Relaxed structures from a DFT study of N on P's site at the In core of the 30° Shockley partial in InP (F-43m)

They can include metastable forms and reference structures, such as a clean host or a free molecule. Learned potentials proposed many of the starting structures, and made any amorphous part.

The defect in the dipole's cell (In288NP287, charge +1, net moment 1 μB), relaxed in r2SCAN:
576
Lattice="22.3452 -20.4671 0.9988 21.172 20.4671 -0.9253 0 0 16.707" pbc="T T T"
P 13.005 9.793 -0.404
In 27.549 7.223 -0.266
P 27.514 9.777 -0.26
In 15.433 10.638 -0.278
In 29.911 10.638 -0.345
P 15.462 13.203 -0.257
P 17.895 6.392 -0.226
P 25.145 6.375 -0.197
In 20.315 7.229 -0.191
P 20.284 9.785 -0.206
In 22.698 10.629 -0.203
P 22.699 13.186 -0.163
In 17.89 14.042 -0.172
In 25.105 14.035 -0.199
In 25.221 3.822 -0.134
P 17.961 16.602 -0.08
P 25.128 16.591 -0.114
In 20.386 17.471 -0.056
In 15.861 0.445 0.036
In 22.944 0.416 0.029
P 13.523 -0.478 0.141
In 28.004 -2.982 0.24
In 13.549 -3.033 0.293
P 30.528 -7.224 0.394
P 32.976 -3.736 0.379
In 11.177 -6.566 0.483
In 32.946 -6.325 0.487
P 11.227 -4.05 0.495
P 8.739 -7.288 0.619
In 6.346 -3.008 0.738
In 35.419 -2.967 0.85
P 6.389 -0.444 0.873
In 4.055 0.468 0.994
P 42.951 -0.436 1.101
In 40.56 0.431 1.166
P 4.398 3.004 1.244
P 35.664 -0.429 1.281
In 6.853 3.833 1.306
P 6.917 6.39 1.421
In 35.942 3.9 1.508
P 35.967 6.446 1.542
P 9.974 -0.636 1.632
P 33.527 3.132 1.572
In 9.356 7.205 1.618
In 31.173 7.231 1.644
P 11.892 2.924 1.719
P 31.144 9.788 1.705
In 11.792 10.669 1.666
In 14.304 3.828 1.846
In 28.871 3.837 1.834
P 14.244 6.386 1.765
P 28.774 6.387 1.81
P 16.651 9.793 1.824
In 26.312 10.626 1.836
P 26.466 2.976 1.941
P 21.527 6.378 1.905
In 16.669 7.233 1.853
In 23.938 7.225 1.892
P 23.904 9.78 1.883
In 19.074 10.633 1.882
P 19.09 13.193 1.92
P 26.306 13.182 1.875
In 21.507 14.044 1.936
P 19.188 2.978 1.957
In 21.602 3.824 1.972
P 21.563 16.603 2.029
In 23.975 17.469 2.002
P 24.182 -0.438 2.117
P 31.307 -0.45 2.054
In 12.244 0.412 2.144
In 19.351 0.429 2.137
In 26.576 0.424 2.084
In 33.551 0.677 2.138
In 21.906 -16.618 2.235
P 16.95 -0.425 2.186
P 19.484 -17.474 2.264
P 21.994 -14.061 2.329
In 24.413 -13.211 2.338
In 21.997 -6.39 2.339
P 21.933 -3.834 2.264
In 17.103 -2.979 2.299
In 24.346 -2.991 2.273
In 17.198 -13.185 2.393
P 24.44 -10.651 2.37
P 17.201 -10.634 2.423
In 19.61 -9.79 2.374
In 26.862 -9.807 2.417
P 19.585 -7.235 2.357
P 26.857 -7.246 2.387
In 14.753 -6.405 2.445
P 14.709 -3.848 2.408
P 29.24 -3.835 2.364
In 31.664 -2.976 2.418
In 29.279 -6.398 2.464
In 9.962 -3.102 2.477
P 31.724 -10.685 2.562
In 12.373 -9.82 2.56
P 12.357 -7.271 2.606
P 34.162 -7.22 2.603
In 7.534 -6.438 2.715
In 36.599 -6.412 2.83
P 7.559 -3.887 2.777
In 7.82 0.429 2.805
P 36.661 -3.849 2.923
In 39.108 -3.015 3.018
P 2.965 -0.438 3.103
P 39.366 -0.462 3.241
In 0.577 0.437 3.163
In 37 0.408 3.338
P 8.129 2.93 3.379
P 37.102 2.977 3.561
In 34.782 7.276 3.65
In 10.589 3.726 3.746
In 32.352 3.983 3.712
P 10.581 6.311 3.729
P 32.355 6.504 3.765
In 12.999 7.213 3.836
P 13.004 9.788 3.775
In 29.937 10.636 3.807
P 30.024 2.979 3.95
In 27.564 7.234 3.906
P 27.531 9.788 3.911
In 15.43 10.637 3.906
P 15.453 13.202 3.935
P 15.531 2.974 3.973
In 17.96 3.822 4.031
In 25.242 3.824 4.027
P 17.889 6.38 3.954
P 25.161 6.379 3.974
In 20.311 7.224 3.99
P 20.287 9.782 3.972
In 22.703 10.633 3.977
P 22.715 13.193 4.014
In 17.881 14.04 4.012
In 25.125 14.05 3.979
In 30.099 0.418 4.137
P 22.836 2.974 4.062
P 17.941 16.6 4.116
P 25.189 16.612 4.062
In 20.364 17.463 4.128
P 27.733 -0.456 4.209
P 20.589 -0.433 4.212
In 15.664 0.428 4.238
In 22.983 0.422 4.198
P 23.107 -17.471 4.325
In 25.535 -16.613 4.336
In 20.723 -2.986 4.347
In 18.329 -16.615 4.388
P 25.619 -14.056 4.432
In 20.797 -13.203 4.426
P 23.208 -7.241 4.436
In 18.38 -6.391 4.448
P 18.321 -3.837 4.38
P 25.566 -3.846 4.382
In 27.984 -3.001 4.427
P 13.224 -0.434 4.369
P 18.387 -14.057 4.468
In 28.046 -13.212 4.5
P 20.812 -10.645 4.461
P 28.085 -10.649 4.518
In 16.003 -9.794 4.522
In 23.227 -9.799 4.456
P 15.977 -7.244 4.517
In 25.627 -6.403 4.464
In 13.477 -2.985 4.474
P 13.603 -10.652 4.615
In 30.513 -9.804 4.632
P 30.527 -7.228 4.572
P 32.983 -3.751 4.56
In 11.115 -6.36 4.668
In 32.949 -6.339 4.668
P 11.059 -3.768 4.687
P 8.739 -7.275 4.786
In 6.434 -3.003 4.909
In 35.441 -2.996 5.012
P 6.731 -0.441 4.999
In 4.285 0.427 5.138
P 42.87 -0.443 5.294
In 33.551 0.675 5.3
P 35.786 -0.464 5.427
In 40.485 0.433 5.376
P 4.429 2.983 5.411
In 6.873 3.816 5.464
P 6.926 6.379 5.585
In 35.96 3.914 5.662
P 35.976 6.455 5.731
P 33.549 3.146 5.805
In 9.359 7.204 5.787
In 11.792 10.67 5.845
P 11.841 2.889 5.926
P 14.23 6.363 5.948
In 31.144 7.295 5.876
P 31.135 9.835 5.898
In 14.275 3.798 6.035
In 28.814 3.842 6.035
P 28.763 6.394 5.995
In 16.658 7.221 6.03
P 16.647 9.783 6.002
In 26.319 10.615 6.013
P 19.207 2.98 6.13
P 26.428 2.969 6.133
In 21.624 3.822 6.148
P 21.536 6.377 6.08
In 23.949 7.218 6.068
P 23.91 9.773 6.058
In 19.071 10.628 6.058
P 19.092 13.188 6.095
P 26.303 13.169 6.056
In 21.509 14.044 6.108
P 31.436 -0.402 6.204
P 21.569 16.604 6.197
In 23.981 17.477 6.159
P 16.974 -0.432 6.284
P 24.16 -0.444 6.311
In 19.369 0.43 6.273
In 26.549 0.417 6.291
In 21.918 -16.613 6.429
P 19.504 -17.477 6.473
P 21.995 -14.056 6.511
In 24.41 -13.199 6.519
P 24.443 -10.642 6.548
P 19.582 -7.233 6.542
In 21.994 -6.392 6.522
P 14.712 -3.853 6.534
P 21.928 -3.837 6.451
P 29.255 -3.82 6.54
In 17.105 -2.984 6.455
In 24.339 -2.995 6.457
In 17.21 -13.181 6.57
P 17.203 -10.63 6.608
In 19.612 -9.788 6.555
In 26.865 -9.8 6.598
P 26.863 -7.238 6.565
In 14.76 -6.407 6.603
In 29.286 -6.387 6.642
In 31.678 -2.941 6.589
In 12.104 0.404 6.565
P 31.725 -10.687 6.738
In 12.379 -9.82 6.696
P 12.362 -7.273 6.695
P 34.159 -7.221 6.787
In 7.536 -6.468 6.901
In 9.927 -3.103 6.917
In 36.59 -6.395 7.019
P 7.531 -3.917 6.996
P 36.633 -3.829 7.13
In 39.078 -2.993 7.206
P 2.993 -0.426 7.192
In 7.679 0.447 7.231
In 0.597 0.438 7.282
P 39.259 -0.434 7.448
In 36.869 0.47 7.601
P 8.085 2.967 7.58
P 9.931 -0.629 7.742
P 37.08 3.018 7.751
In 34.769 7.295 7.836
In 10.558 3.747 7.942
P 10.573 6.326 7.909
P 32.359 6.472 7.942
In 32.359 3.93 7.953
In 12.995 7.219 8.013
P 13.004 9.794 7.954
In 29.922 10.621 8.014
P 15.561 2.979 8.144
P 30.009 3.004 8.131
P 17.899 6.391 8.128
In 27.561 7.216 8.102
P 20.288 9.783 8.147
P 27.522 9.77 8.097
In 15.43 10.642 8.082
In 22.702 10.627 8.15
P 15.458 13.209 8.111
In 17.976 3.839 8.199
In 25.247 3.817 8.236
P 25.156 6.371 8.162
In 20.319 7.228 8.163
P 22.701 13.184 8.19
In 17.886 14.048 8.183
In 25.108 14.033 8.153
P 25.13 16.588 8.239
In 30.187 0.464 8.271
P 22.836 2.97 8.254
P 17.953 16.608 8.279
In 20.379 17.474 8.298
P 20.546 -0.428 8.398
P 27.8 -0.436 8.363
In 15.862 0.445 8.39
In 22.952 0.417 8.388
P 23.118 -17.473 8.509
In 25.546 -16.616 8.503
In 20.706 -2.98 8.527
P 13.524 -0.478 8.495
In 18.32 -16.612 8.578
P 18.387 -14.054 8.649
P 25.623 -14.058 8.601
In 20.797 -13.202 8.608
P 20.817 -10.645 8.638
In 23.23 -9.797 8.636
P 23.215 -7.239 8.613
In 18.366 -6.384 8.628
In 25.632 -6.396 8.641
P 18.299 -3.827 8.56
P 25.577 -3.838 8.557
In 13.55 -3.033 8.647
In 27.994 -2.983 8.6
In 28.054 -13.224 8.669
P 28.087 -10.658 8.693
In 15.989 -9.785 8.701
P 15.958 -7.231 8.699
P 32.969 -3.744 8.738
P 13.578 -10.62 8.795
In 30.513 -9.806 8.808
P 30.525 -7.23 8.75
In 11.179 -6.568 8.836
In 32.943 -6.328 8.846
P 11.228 -4.052 8.848
P 8.745 -7.301 8.974
In 6.349 -3.012 9.09
In 35.403 -2.917 9.212
P 6.39 -0.447 9.226
In 4.057 0.468 9.348
P 42.926 -0.432 9.45
In 40.527 0.432 9.517
P 35.583 -0.379 9.645
P 4.4 3.003 9.6
In 6.854 3.834 9.66
P 6.918 6.391 9.776
In 35.923 3.905 9.865
P 35.97 6.453 9.907
P 9.975 -0.637 9.985
In 9.357 7.208 9.973
In 11.792 10.677 10.023
P 11.893 2.924 10.072
P 33.512 3.191 10.067
P 14.245 6.387 10.119
In 31.169 7.246 10.074
P 31.144 9.8 10.09
In 14.305 3.829 10.198
P 28.777 6.382 10.188
In 16.67 7.233 10.205
In 23.942 7.223 10.248
P 16.653 9.793 10.177
P 23.908 9.778 10.236
In 19.075 10.636 10.233
In 26.316 10.624 10.191
P 26.308 13.18 10.228
P 19.192 2.978 10.31
P 26.478 2.973 10.33
In 21.607 3.822 10.326
In 28.886 3.829 10.278
P 21.531 6.377 10.259
P 19.091 13.195 10.271
In 21.507 14.046 10.287
P 31.29 -0.439 10.391
In 26.594 0.419 10.448
P 21.562 16.605 10.38
In 23.975 17.469 10.352
P 16.952 -0.424 10.541
P 24.193 -0.437 10.474
In 12.244 0.412 10.497
In 19.354 0.429 10.492
In 21.902 -16.62 10.61
P 21.934 -3.833 10.619
In 24.347 -2.989 10.63
P 19.482 -17.478 10.667
P 21.992 -14.063 10.689
In 17.199 -13.181 10.746
In 24.412 -13.212 10.695
P 24.439 -10.653 10.727
In 19.612 -9.788 10.728
P 19.586 -7.233 10.712
P 26.855 -7.247 10.742
In 21.998 -6.388 10.694
P 29.233 -3.835 10.719
In 17.105 -2.978 10.654
In 33.504 0.738 10.708
P 17.203 -10.63 10.777
In 26.861 -9.808 10.773
In 14.754 -6.403 10.801
In 29.276 -6.395 10.818
P 14.711 -3.846 10.762
In 9.963 -3.103 10.83
In 31.65 -2.949 10.762
P 31.725 -10.682 10.919
In 12.376 -9.817 10.916
P 12.358 -7.269 10.961
P 34.159 -7.211 10.963
In 7.537 -6.442 11.067
P 7.561 -3.89 11.129
In 36.589 -6.378 11.189
In 7.822 0.429 11.156
P 36.638 -3.811 11.291
In 39.091 -3.002 11.373
P 2.96 -0.437 11.452
In 0.569 0.437 11.509
P 39.338 -0.45 11.595
In 36.956 0.399 11.714
P 8.132 2.93 11.732
P 37.006 2.974 11.962
In 34.776 7.285 12.015
In 10.591 3.727 12.099
P 10.583 6.312 12.083
P 13.005 9.792 12.129
P 32.372 6.467 12.178
In 13 7.216 12.189
In 29.931 10.649 12.179
P 15.529 2.974 12.325
In 32.497 3.932 12.332
P 17.889 6.379 12.305
P 25.159 6.379 12.334
In 20.309 7.225 12.34
In 27.563 7.236 12.275
P 20.287 9.783 12.322
P 27.529 9.79 12.271
In 15.43 10.643 12.255
In 22.702 10.634 12.326
P 15.454 13.209 12.28
In 25.125 14.052 12.329
P 22.831 2.972 12.421
P 30.111 2.974 12.369
In 17.957 3.821 12.381
In 25.234 3.823 12.395
P 22.715 13.195 12.365
In 17.881 14.045 12.362
P 25.189 16.614 12.412
In 30.144 0.4 12.523
P 17.94 16.604 12.462
In 20.362 17.465 12.478
P 20.593 -0.434 12.567
P 27.757 -0.446 12.575
In 15.663 0.428 12.591
In 22.989 0.421 12.554
P 23.113 -17.473 12.688
In 25.539 -16.612 12.693
P 18.322 -3.838 12.735
P 25.571 -3.843 12.738
In 20.724 -2.987 12.703
P 13.223 -0.433 12.723
In 18.249 -16.626 12.77
P 18.371 -14.067 12.823
P 25.622 -14.055 12.787
In 20.783 -13.211 12.783
P 20.806 -10.651 12.816
In 23.222 -9.801 12.812
P 23.208 -7.242 12.791
In 18.38 -6.392 12.803
In 25.628 -6.4 12.82
In 13.477 -2.984 12.829
In 27.989 -2.991 12.784
In 28.048 -13.208 12.855
P 28.088 -10.644 12.872
In 16.004 -9.796 12.878
P 15.977 -7.246 12.872
P 30.531 -7.217 12.926
P 32.98 -3.719 12.907
P 13.603 -10.647 12.973
In 30.515 -9.794 12.987
In 11.115 -6.358 13.023
In 32.948 -6.308 13.022
P 11.059 -3.767 13.042
P 8.736 -7.264 13.147
In 6.434 -3.001 13.259
P 6.731 -0.44 13.35
In 35.419 -2.905 13.378
In 4.284 0.428 13.488
In 33.579 0.985 13.538
P 42.871 -0.441 13.643
In 40.485 0.432 13.718
P 35.743 -0.38 13.841
P 4.436 2.983 13.764
In 6.878 3.817 13.816
P 6.929 6.38 13.938
In 35.672 3.831 14.035
N 33.572 3.166 14.124
P 35.927 6.387 14.086
In 9.361 7.208 14.14
In 11.794 10.677 14.196
P 11.841 2.889 14.279
P 14.23 6.363 14.3
In 31.154 7.298 14.254
P 16.648 9.783 14.35
P 31.133 9.837 14.264
In 14.275 3.798 14.387
In 28.823 3.829 14.399
P 21.529 6.378 14.433
P 28.769 6.389 14.354
In 16.658 7.22 14.38
In 23.94 7.222 14.419
P 23.904 9.778 14.411
In 19.072 10.628 14.408
In 26.311 10.622 14.366
P 19.094 13.188 14.444
P 26.299 13.176 14.41
P 19.196 2.979 14.482
P 26.432 2.969 14.493
In 21.609 3.824 14.498
In 21.509 14.045 14.459
P 21.57 16.605 14.546
In 23.982 17.478 14.51
P 16.972 -0.434 14.636
P 31.548 -0.293 14.593
In 19.367 0.428 14.625
In 26.557 0.417 14.647
P 24.166 -0.445 14.669
P 19.487 -17.478 14.822
In 21.903 -16.612 14.779
P 21.927 -3.842 14.805
In 17.104 -2.986 14.809
In 24.339 -2.997 14.811
P 21.992 -14.056 14.863
In 17.167 -13.228 14.922
In 24.409 -13.196 14.872
P 24.446 -10.637 14.901
In 19.594 -9.808 14.909
P 19.576 -7.248 14.896
P 26.876 -7.223 14.918
In 21.988 -6.399 14.875
P 14.711 -3.854 14.888
P 29.29 -3.783 14.891
In 31.712 -2.849 14.935
In 12.103 0.405 14.918
P 17.184 -10.666 14.961
In 26.87 -9.789 14.951
In 14.759 -6.409 14.958
In 29.301 -6.357 14.993
P 31.728 -10.682 15.091
In 12.376 -9.818 15.052
P 12.361 -7.272 15.05
P 34.16 -7.211 15.134
In 7.529 -6.456 15.256
In 9.926 -3.101 15.271
In 36.592 -6.385 15.36
P 7.528 -3.908 15.35
P 36.639 -3.818 15.459
P 2.997 -0.426 15.543
In 39.086 -2.992 15.557
In 0.601 0.438 15.63
In 7.677 0.447 15.584
P 39.306 -0.439 15.812
In 36.925 0.456 15.932
P 8.086 2.966 15.934
In 32.539 3.78 15.975
P 9.93 -0.627 16.096
P 37.004 3.012 16.061
In 34.754 7.292 16.174
In 10.559 3.746 16.296
P 10.573 6.326 16.261
P 32.391 6.356 16.257
P 30.114 3.014 16.442
In 12.996 7.218 16.365
P 15.558 2.979 16.498
In 30.19 0.474 16.601
P 22.818 2.969 16.601
In 17.972 3.839 16.553
P 27.81 -0.432 16.728
P 23.122 -17.473 16.849
P 20.54 -0.431 16.75
In 18.26 -16.616 16.899
In 25.55 -16.614 16.851
P 18.297 -3.832 16.913
P 25.585 -3.835 16.91
In 20.704 -2.984 16.879
P 18.374 -14.062 16.999
P 25.625 -14.057 16.951
In 20.787 -13.208 16.957
In 28.055 -13.221 17.021
P 28.089 -10.654 17.045
P 20.812 -10.65 16.991
In 23.227 -9.798 16.988
P 23.216 -7.24 16.966
In 18.363 -6.389 16.98
In 25.635 -6.394 16.992
P 13.574 -10.626 17.148
In 15.986 -9.795 17.052
P 15.956 -7.239 17.051
In 30.515 -9.802 17.159
